Calculated properties

At the HSE06 level, Ba7Bi2LaSe4 in #1 (two solute atoms far from each other) (remark: doubtful: it includes the strain energy of another functional's geometry) shows an interaction energy of the pair (negative for attraction) of -0.110 eV.

At the r²SCAN level, ordered MgS0.2Te0.8 in #119 shows a calculated smallest direct gap of 2.805 eV.